## NaLiS2 (space group P-6m2, hexagonal)
MS2 results
remark: doubtful: it includes the strain energy of another functional's geometry
energy relative to the P3m1 order with 50% unlike pairs: 0.258 meV/atom